{"compound": "freestanding (011)-oriented HfO2 thin film 12 cation layers thick, cut from the ferroelectric orthorhombic Pca2_1 phase", "system": "polarization along the c axis, (1×2) surface cell, 1 O²⁻ added to the positive side and 1 removed from the negative side per 74 Å²", "method": "one-shot HSE06 on r²SCAN+rVV10 orbitals and geometries", "remark": "not checked against measurements; the k-mesh can miss a band edge", "E_vac − E_CBM(bulk) at the positive polar face [eV]": 0.93, "bulk-referenced electron affinity (negative polarization face) [eV]": 0.95}
{"compound": "freestanding (010)-oriented Hf0.5Zr0.5O2 thin film 6 cation layers thick, cut from the ferroelectric orthorhombic Pca2_1 phase", "system": "3 H2O adsorbed for every 27 Å² of each face, alternately stacked Hf and Zr planes, polar direction parallel to c", "method": "HSE06 on r²SCAN+rVV10 geometries", "remark": "not checked against measurements; some molecules are loosely bound and turn easily; sensitive to the arrangement of H; the k-mesh can miss a band edge", "E_vac − E_CBM(bulk) averaged over both faces [eV]": 1.42}